Relaxed structures from a DFT study of Zn on Al's site next to Zn on Al's site in AlN (P63mc)

They can include metastable forms and reference structures, such as a clean host or a free molecule. Learned potentials proposed many of the starting structures, and made any amorphous part.

A periodic cell (Al148N150Zn2, charge +1, net moment 3 μB), relaxed in DD-r2SCAN (23.6% exact exchange):
300
Lattice="15.468 0 0 -7.734 13.3956 0 0 0 14.8518" pbc="T T T"
Al -0.003 7.12 -0.001
Al 3.096 7.12 -0.001
Al 1.546 9.729 0.017
Al -1.55 9.79 0.006
Al 4.643 9.79 0.006
Al -6.188 12.506 -0.001
Al -3.108 12.512 0.005
Al 6.2 12.512 0.005
N 0 1.785 1.89
N 3.093 1.785 1.89
N 6.178 1.799 1.89
N 9.28 1.812 1.892
N 12.382 1.799 1.89
N -1.542 4.467 1.891
N 1.546 4.46 1.89
N 4.634 4.467 1.891
N 7.729 4.473 1.891
N 10.832 4.473 1.891
N -3.092 7.141 1.891
N 0 7.135 1.892
N 3.092 7.135 1.892
N 6.184 7.141 1.891
N 9.28 7.147 1.89
N -4.64 9.825 1.891
N -1.548 9.809 1.896
N 1.546 9.793 1.897
N 4.64 9.809 1.896
N 7.732 9.825 1.891
N -6.188 12.505 1.89
N -3.102 12.505 1.893
N 6.194 12.505 1.893
N -0.009 12.502 2.058
N 3.102 12.502 2.058
Al 1.546 0.895 2.476
Al 4.635 0.898 2.478
Al 13.925 0.898 2.478
Al 7.73 0.969 2.481
Al 10.83 0.969 2.481
Al 0.001 3.571 2.476
Al 3.091 3.571 2.476
Al 6.18 3.588 2.476
Al 9.28 3.603 2.477
Al 12.38 3.588 2.476
Al -1.549 6.247 2.478
Al 1.546 6.241 2.478
Al 4.641 6.247 2.478
Al 7.734 6.257 2.476
Al 10.827 6.257 2.476
Al -3.104 8.919 2.479
Al -0.011 8.906 2.489
Al 3.103 8.906 2.489
Al 6.196 8.919 2.479
Al 9.28 8.931 2.475
Al 1.546 11.534 2.5
Al -4.652 11.608 2.477
Al -1.613 11.572 2.49
Al 4.705 11.572 2.49
Al 7.744 11.608 2.477
N 1.546 0.892 4.366
N 4.64 0.892 4.367
N 7.734 0.891 4.363
N 10.827 0.891 4.363
N 13.92 0.892 4.367
N -0.001 3.571 4.366
N 3.093 3.571 4.366
N 6.187 3.573 4.366
N 9.28 3.575 4.366
N 12.373 3.573 4.366
N 1.546 6.248 4.367
N -1.548 6.251 4.367
N 4.641 6.251 4.367
N 7.734 6.254 4.366
N 10.826 6.254 4.366
N -3.095 8.93 4.368
N -0.001 8.927 4.373
N 3.093 8.927 4.373
N 6.187 8.93 4.367
N 9.28 8.932 4.365
N -4.641 11.61 4.367
N -1.548 11.607 4.37
N 1.546 11.603 4.372
N 4.64 11.607 4.37
N 7.733 11.61 4.367
Al 0.002 1.787 4.952
Al 3.09 1.787 4.952
Al 6.177 1.792 4.955
Al 9.28 1.795 4.956
Al 12.383 1.792 4.955
Al -1.546 4.465 4.952
Al 1.546 4.462 4.952
Al 4.638 4.465 4.952
Al 7.732 4.47 4.952
Al 10.828 4.47 4.952
Al -3.095 7.143 4.953
Al -0.001 7.135 4.956
Al 3.093 7.135 4.956
Al 6.187 7.143 4.953
Al 9.28 7.147 4.952
Al -4.643 9.823 4.954
Al -1.55 9.814 4.96
Al 1.546 9.805 4.968
Al 4.642 9.814 4.96
Al 7.735 9.823 4.953
Al -6.188 12.504 4.954
Al -3.102 12.507 4.958
Al -0.007 12.505 4.962
Al 3.099 12.505 4.962
Al 6.195 12.507 4.958
N -0.001 1.785 6.841
N 3.093 1.785 6.841
N 6.188 1.785 6.841
N 9.28 1.786 6.841
N 12.372 1.785 6.841
N -1.547 4.464 6.841
N 1.546 4.463 6.841
N 4.639 4.464 6.841
N 7.733 4.467 6.84
N 10.827 4.467 6.84
N -3.094 7.145 6.842
N 0 7.142 6.842
N 3.092 7.142 6.842
N 6.186 7.145 6.842
N 9.28 7.146 6.841
N -4.641 9.824 6.842
N -1.547 9.825 6.845
N 4.64 9.825 6.845
N 7.733 9.824 6.842
N -6.188 12.502 6.843
N -3.092 12.502 6.844
N 0.001 12.502 6.845
N 3.091 12.502 6.845
N 6.185 12.502 6.844
N 1.546 9.825 6.85
Al 1.546 0.893 7.428
Al 4.638 0.894 7.428
Al 7.732 0.896 7.43
Al 10.828 0.896 7.43
Al 13.922 0.894 7.428
Al -0.001 3.571 7.426
Al 3.093 3.571 7.426
Al 6.187 3.575 7.425
Al 9.28 3.579 7.424
Al 12.374 3.575 7.425
Al -1.549 6.25 7.427
Al 1.546 6.247 7.427
Al 4.641 6.25 7.427
Al 7.734 6.254 7.426
Al 10.826 6.254 7.426
Al -3.097 8.929 7.428
Al -0.004 8.925 7.428
Al 3.096 8.925 7.428
Al 6.189 8.929 7.428
Al 9.28 8.931 7.428
Al -4.642 11.609 7.429
Al -1.549 11.609 7.433
Al 1.546 11.61 7.438
Al 4.641 11.609 7.433
Al 7.735 11.609 7.429
N 1.546 0.893 9.318
N 4.64 0.893 9.317
N 7.733 0.895 9.319
N 10.827 0.895 9.319
N 13.92 0.893 9.317
N -0.001 3.571 9.316
N 3.093 3.571 9.316
N 6.187 3.574 9.313
N 9.28 3.578 9.311
N 12.373 3.574 9.313
N 1.546 6.248 9.316
N -1.548 6.251 9.315
N 4.64 6.251 9.315
N 7.734 6.255 9.315
N 10.827 6.255 9.315
N -3.095 8.932 9.317
N -0.003 8.926 9.314
N 3.095 8.926 9.314
N 6.187 8.932 9.317
N 9.28 8.933 9.318
N -4.64 11.61 9.319
N -1.545 11.611 9.324
N 1.546 11.611 9.332
N 4.637 11.611 9.324
N 7.733 11.61 9.319
Al 0 1.786 9.901
Al 3.092 1.786 9.901
Al 6.183 1.792 9.898
Al 9.28 1.797 9.894
Al 12.377 1.792 9.898
Al -1.547 4.465 9.899
Al 1.546 4.462 9.9
Al 4.639 4.465 9.899
Al 7.732 4.47 9.898
Al 10.828 4.47 9.898
Al -3.094 7.144 9.899
Al -0.001 7.138 9.899
Al 3.093 7.138 9.899
Al 6.186 7.144 9.899
Al 9.28 7.147 9.9
Al -4.641 9.824 9.902
Al -1.548 9.819 9.898
Al 1.546 9.811 9.889
Al 4.64 9.819 9.898
Al 7.734 9.824 9.902
Al -6.188 12.503 9.902
Al -3.096 12.504 9.901
Al -0.004 12.509 9.904
Al 3.097 12.509 9.904
Al 6.189 12.504 9.901
N -0.001 1.784 11.793
N 3.093 1.784 11.793
N 6.181 1.795 11.787
N 9.28 1.806 11.777
N 12.379 1.795 11.787
N -1.544 4.466 11.788
N 1.546 4.461 11.79
N 4.637 4.466 11.788
N 7.73 4.473 11.788
N 10.83 4.473 11.788
N -3.092 7.146 11.789
N 0 7.138 11.789
N 3.092 7.138 11.789
N 6.184 7.146 11.789
N 9.28 7.149 11.791
N -4.639 9.825 11.794
N -1.543 9.818 11.789
N 1.546 9.805 11.776
N 4.636 9.818 11.789
N 7.731 9.825 11.794
N -6.188 12.503 11.793
N -3.093 12.504 11.794
N -0.001 12.513 11.811
N 3.093 12.513 11.811
N 6.185 12.504 11.794
Al 1.546 11.589 12.313
Al 1.546 0.893 12.375
Al 4.641 0.897 12.375
Al 7.736 0.927 12.367
Al 10.824 0.927 12.367
Al 13.92 0.897 12.375
Al -0.001 3.571 12.373
Al 3.093 3.571 12.373
Al 6.184 3.582 12.374
Al 9.28 3.592 12.374
Al 12.376 3.582 12.374
Al -1.548 6.249 12.372
Al 1.546 6.244 12.372
Al 4.641 6.249 12.372
Al 7.733 6.258 12.373
Al 10.827 6.258 12.373
Al -3.095 8.928 12.375
Al -0.002 8.917 12.369
Al 3.095 8.917 12.369
Al 6.188 8.928 12.375
Al 9.28 8.933 12.376
Al -4.642 11.61 12.375
Al -1.553 11.6 12.363
Al 4.645 11.6 12.363
Al 7.734 11.61 12.375
N 7.741 1.032 14.25
N 10.82 1.032 14.25
N 1.546 11.48 14.231
N 1.546 0.893 14.267
N 4.644 0.896 14.269
N 13.916 0.896 14.269
N 0 3.57 14.266
N 3.093 3.57 14.266
N 6.176 3.599 14.265
N 9.28 3.628 14.264
N 12.384 3.599 14.265
N 1.546 6.242 14.267
N -1.548 6.251 14.265
N 4.641 6.251 14.265
N 7.732 6.265 14.264
N 10.828 6.265 14.264
N -3.098 8.922 14.268
N -0.007 8.904 14.266
N 3.099 8.904 14.266
N 6.191 8.922 14.268
N 9.28 8.937 14.267
N -4.643 11.611 14.267
N -1.607 11.55 14.261
N 4.699 11.55 14.261
N 7.735 11.611 14.267
Zn -0.029 12.584 14.734
Zn 3.121 12.584 14.734
Al 0.001 1.788 14.85
Al 3.091 1.788 14.85
Al 6.173 1.822 14.848
Al 12.387 1.822 14.848
Al 9.28 1.86 14.849
Al 7.727 4.487 14.847
Al 10.834 4.487 14.847
Al -3.095 7.141 14.85
Al 6.187 7.141 14.85
Al 9.28 7.151 14.848
Al -4.64 9.823 14.85
Al 7.733 9.823 14.85
Al -1.54 4.471 14.85
Al 1.546 4.457 14.85
Al 4.632 4.471 14.85

A periodic cell (Al148N150Zn2, net moment 2 μB), relaxed in DD-r2SCAN (23.6% exact exchange):
300
Lattice="15.468 0 0 -7.734 13.3956 0 0 0 14.8518" pbc="T T T"
Al -0.001 1.787 0.001
Al 3.092 1.787 0.001
Al 6.186 1.784 0.002
Al 9.279 1.782 0.002
Al 12.374 1.785 0.002
Al -1.546 4.464 0
Al 1.546 4.465 0.001
Al 4.637 4.464 0.002
Al 7.733 4.46 0.009
Al 10.828 4.459 0.004
Al -3.088 7.148 0.002
Al 0 7.145 0.001
Al 3.09 7.146 0.002
Al 6.181 7.147 0.009
Al 9.279 7.144 0.003
Al -4.635 9.828 0.002
Al -1.546 9.825 0.001
Al 1.545 9.824 0.002
Al 4.636 9.825 0.002
Al 7.728 9.828 0.004
Al -6.188 12.505 0
Al -3.094 12.504 0.001
Al -0.001 12.502 0.002
Al 3.091 12.502 0.002
Al 6.185 12.504 0.002
N -0.001 1.787 1.89
N 3.092 1.787 1.89
N 6.187 1.786 1.89
N 9.279 1.786 1.889
N 12.373 1.786 1.89
N -1.547 4.465 1.889
N 1.546 4.465 1.89
N 4.639 4.465 1.889
N 7.733 4.469 1.896
N 10.827 4.465 1.889
N -3.094 7.145 1.889
N -0.001 7.145 1.889
N 3.093 7.145 1.89
N 6.189 7.143 1.896
N 9.278 7.144 1.891
N -4.641 9.824 1.889
N -1.548 9.824 1.89
N 1.546 9.824 1.891
N 4.638 9.824 1.889
N 7.733 9.825 1.889
N -6.188 12.504 1.889
N -3.094 12.503 1.889
N -0.001 12.503 1.891
N 3.092 12.503 1.89
N 6.186 12.503 1.89
Al 1.546 0.894 2.476
Al 4.639 0.894 2.476
Al 7.733 0.893 2.478
Al 10.827 0.893 2.476
Al 13.92 0.894 2.476
Al -0.001 3.572 2.476
Al 3.092 3.572 2.477
Al 6.184 3.572 2.478
Al 9.281 3.571 2.477
Al 12.375 3.572 2.476
Al -1.546 6.25 2.475
Al 1.546 6.251 2.476
Al 4.638 6.25 2.478
Al 7.735 6.253 2.497
Al 10.828 6.251 2.478
Al -3.094 8.931 2.476
Al -0.001 8.931 2.476
Al 3.092 8.931 2.478
Al 6.185 8.933 2.477
Al 9.28 8.932 2.478
Al -4.642 11.612 2.475
Al -1.548 11.61 2.476
Al 1.546 11.61 2.477
Al 4.639 11.61 2.476
Al 7.733 11.612 2.476
N 1.545 0.894 4.366
N 4.638 0.893 4.364
N 7.733 0.893 4.367
N 10.828 0.892 4.364
N 13.921 0.894 4.364
N -0.001 3.572 4.366
N 3.092 3.572 4.367
N 6.181 3.569 4.363
N 9.284 3.568 4.36
N 12.376 3.571 4.364
N -1.544 6.25 4.361
N 4.634 6.249 4.363
N 10.833 6.25 4.364
N 1.545 6.25 4.364
N 7.737 6.254 4.395
N -3.093 8.932 4.363
N -0.001 8.931 4.365
N 3.092 8.931 4.367
N 6.184 8.937 4.36
N 9.281 8.937 4.364
N -4.641 11.614 4.361
N -1.548 11.61 4.365
N 1.545 11.61 4.366
N 4.639 11.612 4.364
N 7.733 11.613 4.364
Al 12.374 1.785 4.95
Al 10.828 4.462 4.949
Al -3.087 7.145 4.95
Al 0 7.144 4.95
Al -4.638 9.83 4.95
Al 7.731 9.827 4.949
Al -3.094 12.504 4.95
Al 6.185 12.504 4.95
Al -0.001 1.786 4.95
Al 3.092 1.786 4.951
Al 6.184 1.784 4.953
Al 9.282 1.783 4.954
Al 7.734 4.448 4.961
Al -1.547 4.465 4.951
Al 1.545 4.465 4.951
Al 4.639 4.465 4.954
Al 3.089 7.144 4.953
Al 6.172 7.154 4.961
Al 9.299 7.156 4.971
Al -1.547 9.824 4.952
Al 1.545 9.824 4.952
Al 4.638 9.827 4.954
Al -6.188 12.504 4.951
Al -0.001 12.503 4.952
Al 3.092 12.503 4.95
N -0.001 1.786 6.841
N 3.09 1.785 6.842
N 6.176 1.767 6.841
N 9.29 1.767 6.843
N 12.376 1.782 6.84
N 7.733 4.349 6.834
N -1.545 4.464 6.843
N 1.544 4.464 6.842
N 4.635 4.463 6.845
N 10.832 4.454 6.835
N -3.063 7.148 6.835
N 0.002 7.146 6.839
N 3.071 7.146 6.841
N 6.086 7.203 6.834
N -4.623 9.85 6.834
N -1.544 9.826 6.842
N 1.543 9.825 6.842
N 4.627 9.842 6.843
N 7.726 9.835 6.835
N -6.189 12.506 6.843
N -3.092 12.505 6.839
N -0.001 12.5 6.842
N 3.091 12.502 6.84
N 6.184 12.507 6.84
N 9.392 7.209 6.852
Zn 7.734 6.252 7.277
Al 1.544 0.895 7.426
Al 4.635 0.888 7.425
Al 7.732 0.891 7.422
Al 10.831 0.887 7.425
Al 13.921 0.894 7.425
Al -0.001 3.57 7.426
Al 3.09 3.571 7.426
Al 6.177 3.553 7.425
Al 9.289 3.555 7.425
Al 12.377 3.566 7.426
Al 10.868 6.241 7.42
Al -1.536 6.251 7.428
Al 1.539 6.25 7.425
Al 4.618 6.254 7.425
Al -3.093 8.932 7.422
Al -0.001 8.93 7.424
Al 3.09 8.932 7.422
Al 6.175 8.947 7.425
Al 9.292 8.972 7.42
Al -4.636 11.621 7.428
Al -1.548 11.61 7.424
Al 1.545 11.61 7.424
Al 4.636 11.617 7.425
Al 7.73 11.617 7.426
N 1.544 0.896 9.318
N 4.633 0.889 9.317
N 7.732 0.888 9.318
N 10.83 0.886 9.319
N 13.921 0.894 9.317
N 6.164 3.542 9.319
N 0 3.569 9.318
N 3.087 3.569 9.319
N 9.288 3.554 9.322
N 12.386 3.551 9.318
N -1.526 6.249 9.319
N 1.539 6.248 9.317
N 4.602 6.248 9.319
N 10.937 6.182 9.301
N -3.094 8.931 9.317
N -0.001 8.931 9.317
N 3.088 8.932 9.318
N 6.174 8.947 9.322
N 9.275 9.062 9.301
N -4.633 11.63 9.319
N -1.548 11.61 9.317
N 1.545 11.609 9.317
N 4.635 11.617 9.319
N 7.72 11.631 9.318
N 7.621 6.187 9.5
Zn 9.317 7.166 9.658
Al -0.002 1.786 9.9
Al 3.09 1.785 9.9
Al 6.177 1.766 9.901
Al 9.285 1.77 9.901
Al 12.377 1.777 9.902
Al 7.72 4.374 9.904
Al 10.841 4.443 9.9
Al -1.546 4.463 9.898
Al 1.543 4.464 9.9
Al 4.632 4.461 9.899
Al -3.072 7.142 9.898
Al 0.003 7.146 9.902
Al 3.07 7.147 9.901
Al 6.1 7.18 9.904
Al -4.633 9.845 9.898
Al -1.548 9.824 9.898
Al 1.542 9.826 9.9
Al 4.627 9.836 9.901
Al 7.721 9.848 9.9
Al -6.19 12.506 9.898
Al -3.092 12.506 9.902
Al -0.001 12.499 9.9
Al 3.089 12.501 9.902
Al 6.18 12.511 9.902
N -0.002 1.786 11.793
N 3.093 1.786 11.793
N 6.185 1.78 11.794
N 9.279 1.781 11.794
N 12.373 1.78 11.794
N 7.73 4.449 11.794
N -1.547 4.464 11.793
N 1.545 4.466 11.793
N 4.638 4.465 11.794
N 10.832 4.451 11.795
N -3.081 7.147 11.794
N 0.003 7.147 11.795
N 3.086 7.147 11.794
N 6.17 7.15 11.794
N -4.633 9.834 11.794
N -1.547 9.825 11.792
N 1.544 9.825 11.792
N 4.635 9.826 11.794
N 7.723 9.836 11.795
N -6.189 12.504 11.793
N -3.091 12.505 11.795
N -0.001 12.501 11.792
N 3.09 12.501 11.794
N 6.181 12.506 11.794
N 9.281 7.145 11.986
Al 1.545 0.895 12.376
Al 4.637 0.892 12.379
Al 7.733 0.889 12.378
Al 10.827 0.889 12.378
Al 13.92 0.894 12.379
Al 0 3.571 12.376
Al 3.089 3.57 12.376
Al 6.173 3.559 12.38
Al 9.287 3.563 12.382
Al 12.382 3.561 12.377
Al -1.536 6.25 12.376
Al 4.621 6.247 12.38
Al 7.675 6.218 12.384
Al 10.886 6.217 12.38
Al 1.543 6.251 12.379
Al -3.09 8.933 12.377
Al -0.001 8.932 12.377
Al 3.088 8.933 12.378
Al 6.181 8.941 12.382
Al 9.28 9 12.38
Al -4.637 11.621 12.376
Al -1.546 11.61 12.377
Al 1.544 11.609 12.378
Al 4.636 11.612 12.378
Al 7.727 11.623 12.377
N 1.546 0.894 14.267
N 4.639 0.894 14.269
N 7.732 0.892 14.268
N 10.826 0.893 14.268
N 13.921 0.894 14.269
N 0 3.572 14.267
N 3.092 3.572 14.267
N 6.186 3.572 14.268
N 9.279 3.572 14.27
N 12.374 3.571 14.267
N 7.729 6.249 14.266
N 10.828 6.25 14.267
N -1.547 6.251 14.267
N 1.546 6.251 14.269
N 4.639 6.252 14.268
N -3.094 8.931 14.267
N -0.001 8.931 14.268
N 3.091 8.931 14.268
N 6.185 8.93 14.27
N 9.279 8.933 14.267
N -4.642 11.611 14.267
N -1.548 11.61 14.268
N 1.545 11.61 14.268
N 4.639 11.61 14.268
N 7.732 11.612 14.267

A periodic cell (Al148N150Zn2, charge -1, net moment 1 μB), relaxed in DD-r2SCAN (23.6% exact exchange):
300
Lattice="15.468 0 0 -7.734 13.3956 0 0 0 14.8518" pbc="T T T"
Al -0.001 1.786 0
Al 3.091 1.786 0.001
Al 6.185 1.783 0.003
Al 9.279 1.785 0.001
Al 12.373 1.786 -0.001
Al 1.544 4.465 0.001
Al 4.637 4.464 0.004
Al 7.729 4.463 0.005
Al 3.089 7.145 0.003
Al 6.182 7.143 0.005
Al 1.544 9.823 0.001
Al 4.638 9.824 0.001
Al -0.002 12.502 0.001
Al 3.092 12.502 0.002
Al 6.186 12.503 -0.001
N 0 1.787 1.89
N 3.092 1.787 1.891
N 6.186 1.785 1.892
N 9.28 1.784 1.89
N 12.374 1.785 1.889
N -1.546 4.465 1.887
N 1.546 4.465 1.891
N 4.638 4.465 1.892
N 7.732 4.464 1.894
N 10.828 4.461 1.885
N -3.09 7.146 1.883
N 0.001 7.145 1.888
N 3.092 7.146 1.892
N 6.184 7.145 1.894
N 9.279 7.144 1.878
N -4.637 9.827 1.883
N -1.546 9.825 1.887
N 1.546 9.824 1.892
N 4.637 9.825 1.89
N 7.73 9.828 1.885
N -6.188 12.505 1.887
N -3.093 12.504 1.888
N -0.001 12.503 1.892
N 3.092 12.503 1.891
N 6.185 12.504 1.889
Al 1.546 0.893 2.476
Al 4.64 0.894 2.477
Al 7.734 0.894 2.479
Al 10.827 0.894 2.476
Al 13.92 0.893 2.475
Al -0.001 3.573 2.476
Al 3.093 3.573 2.479
Al 6.187 3.573 2.479
Al 9.281 3.572 2.474
Al 12.374 3.573 2.474
Al -1.547 6.252 2.471
Al 1.546 6.252 2.477
Al 4.64 6.252 2.479
Al 7.736 6.253 2.481
Al 10.827 6.252 2.462
Al -3.094 8.931 2.469
Al -0.001 8.931 2.475
Al 3.093 8.931 2.479
Al 6.186 8.932 2.474
Al 9.28 8.931 2.462
Al -4.641 11.61 2.471
Al -1.548 11.61 2.475
Al 1.546 11.61 2.477
Al 4.64 11.61 2.476
Al 7.733 11.61 2.473
N 10.839 6.248 4.343
N 9.283 8.944 4.343
N 1.547 0.895 4.366
N 4.64 0.895 4.365
N 7.734 0.894 4.368
N 10.829 0.893 4.365
N 13.922 0.894 4.365
N 0.001 3.572 4.366
N 3.093 3.573 4.369
N 6.184 3.572 4.364
N 9.285 3.569 4.357
N 12.379 3.571 4.361
N -1.54 6.25 4.358
N 1.547 6.251 4.365
N 4.637 6.25 4.364
N 7.739 6.255 4.374
N -3.09 8.933 4.356
N 0.001 8.932 4.365
N 3.094 8.932 4.368
N 6.186 8.937 4.357
N -4.639 11.617 4.358
N -1.546 11.611 4.365
N 1.547 11.61 4.367
N 4.64 11.612 4.365
N 7.734 11.616 4.361
Al 10.828 4.468 4.944
Al -3.09 7.145 4.944
Al -4.639 9.828 4.944
Al 7.735 9.824 4.944
Al 0 1.787 4.951
Al 3.094 1.787 4.953
Al 6.187 1.789 4.956
Al 9.283 1.789 4.956
Al 12.375 1.788 4.951
Al -1.547 4.467 4.951
Al 1.547 4.466 4.953
Al 4.643 4.468 4.956
Al 7.738 4.462 4.964
Al 0 7.144 4.95
Al 3.095 7.144 4.956
Al 6.185 7.151 4.964
Al 9.302 7.158 4.951
Al -1.548 9.824 4.951
Al 1.547 9.824 4.953
Al 4.643 9.825 4.956
Al -6.187 12.503 4.951
Al -3.094 12.504 4.95
Al 0 12.504 4.953
Al 3.094 12.504 4.952
Al 6.188 12.503 4.951
N 0 1.787 6.842
N 3.091 1.787 6.844
N 6.179 1.773 6.844
N 9.291 1.771 6.844
N 12.377 1.784 6.84
N 7.737 4.363 6.831
N -1.544 4.465 6.841
N 1.545 4.464 6.844
N 4.638 4.465 6.847
N 10.833 4.456 6.826
N 0.005 7.146 6.839
N 3.077 7.145 6.844
N -3.059 7.15 6.823
N 6.099 7.2 6.831
N 9.405 7.217 6.799
N -1.541 9.828 6.84
N 1.546 9.826 6.843
N 4.631 9.841 6.844
N 7.728 9.834 6.826
N -4.619 9.852 6.823
N -6.187 12.507 6.841
N -3.09 12.508 6.839
N 0.001 12.502 6.843
N 3.093 12.503 6.842
N 6.186 12.508 6.84
Zn 7.777 6.277 7.35
Al 1.545 0.894 7.427
Al 4.638 0.891 7.427
Al 7.735 0.895 7.425
Al 10.832 0.89 7.427
Al 13.922 0.894 7.427
Al -0.001 3.572 7.427
Al 3.094 3.573 7.429
Al 6.189 3.565 7.429
Al 9.287 3.567 7.427
Al 12.372 3.574 7.426
Al -1.54 6.254 7.427
Al 1.543 6.252 7.427
Al 4.634 6.258 7.429
Al 10.853 6.256 7.421
Al -3.095 8.93 7.417
Al 0 8.931 7.425
Al 3.095 8.931 7.425
Al 6.185 8.94 7.427
Al 9.297 8.952 7.421
Al -4.636 11.616 7.427
Al -1.548 11.611 7.425
Al 1.547 11.611 7.425
Al 4.639 11.616 7.427
Al 7.733 11.609 7.426
N 1.545 0.896 9.318
N 4.636 0.891 9.32
N 7.733 0.889 9.32
N 10.83 0.887 9.32
N 13.921 0.894 9.318
N 6.17 3.548 9.323
N 0.001 3.57 9.318
N 3.09 3.571 9.321
N 9.286 3.558 9.324
N 12.385 3.552 9.317
N 1.542 6.25 9.32
N 10.935 6.187 9.273
N -1.524 6.25 9.318
N 4.611 6.25 9.323
N -3.092 8.932 9.312
N 0.001 8.932 9.318
N 3.089 8.933 9.32
N 6.176 8.944 9.324
N 9.278 9.057 9.273
N -4.631 11.631 9.318
N -1.546 11.611 9.318
N 1.546 11.61 9.318
N 4.636 11.616 9.32
N 7.721 11.63 9.317
N 7.621 6.187 9.449
Al -0.002 1.786 9.901
Al 3.091 1.785 9.901
Al 6.18 1.773 9.903
Al 9.285 1.778 9.902
Al 12.376 1.782 9.902
Al 7.725 4.398 9.922
Al -1.55 4.465 9.896
Al 1.544 4.465 9.901
Al 4.638 4.465 9.903
Al 10.838 4.465 9.895
Al -3.088 7.136 9.89
Al 0.001 7.146 9.903
Al 3.078 7.146 9.903
Al 6.124 7.172 9.922
Zn 9.333 7.176 9.879
Al -4.646 9.834 9.89
Al -1.552 9.822 9.897
Al 1.544 9.825 9.901
Al 4.635 9.833 9.902
Al 7.738 9.834 9.895
Al -6.189 12.502 9.896
Al -3.092 12.505 9.903
Al -0.001 12.501 9.901
Al 3.091 12.502 9.903
Al 6.183 12.508 9.902
N -0.002 1.786 11.793
N 3.091 1.785 11.794
N 6.183 1.779 11.797
N 9.279 1.78 11.796
N 12.373 1.782 11.795
N 7.727 4.447 11.809
N -1.548 4.464 11.791
N 1.544 4.465 11.794
N 4.636 4.464 11.798
N 10.827 4.457 11.794
N -3.095 7.143 11.791
N -0.002 7.146 11.795
N 3.085 7.146 11.797
N 6.167 7.149 11.81
N -4.644 9.824 11.791
N -1.549 9.823 11.791
N 1.543 9.824 11.794
N 4.634 9.827 11.796
N 7.726 9.829 11.794
N -6.19 12.504 11.791
N -3.094 12.502 11.795
N -0.002 12.5 11.794
N 3.09 12.501 11.795
N 6.182 12.505 11.795
N 9.26 7.133 11.899
Al 1.544 0.892 12.375
Al 4.636 0.89 12.379
Al 7.732 0.89 12.378
Al 10.826 0.892 12.378
Al 13.919 0.893 12.378
Al -0.003 3.572 12.375
Al 3.09 3.571 12.377
Al 6.179 3.564 12.384
Al 9.284 3.569 12.38
Al 12.372 3.571 12.373
Al 4.628 6.249 12.384
Al 7.721 6.245 12.383
Al 10.819 6.248 12.372
Al -1.553 6.252 12.372
Al 1.541 6.251 12.379
Al -3.101 8.927 12.368
Al -0.004 8.931 12.375
Al 3.09 8.932 12.378
Al 6.185 8.936 12.38
Al 9.272 8.927 12.372
Al -4.644 11.606 12.372
Al -1.549 11.607 12.375
Al 1.544 11.609 12.378
Al 4.638 11.611 12.378
Al 7.731 11.61 12.373
N 1.545 0.894 14.267
N 4.637 0.893 14.269
N 7.732 0.891 14.269
N 10.826 0.892 14.269
N 13.92 0.894 14.269
N -0.001 3.572 14.267
N 3.09 3.571 14.269
N 6.18 3.567 14.273
N 9.278 3.569 14.271
N 12.375 3.569 14.266
N 4.632 6.25 14.273
N 7.716 6.242 14.279
N 10.833 6.245 14.272
N -1.546 6.25 14.264
N 1.544 6.25 14.269
N -3.094 8.931 14.263
N -0.001 8.931 14.267
N 3.09 8.931 14.269
N 6.182 8.932 14.271
N 9.277 8.94 14.273
N -4.642 11.612 14.264
N -1.548 11.61 14.267
N 1.545 11.609 14.269
N 4.638 11.611 14.269
N 7.731 11.613 14.266
Al -1.549 4.465 14.848
Al 10.828 4.463 14.849
Al -3.095 7.144 14.846
Al -0.003 7.144 14.85
Al 9.275 7.142 14.829
Al -4.642 9.824 14.846
Al -1.55 9.823 14.849
Al 7.732 9.826 14.849
Al -6.189 12.502 14.848
Al -3.096 12.502 14.85
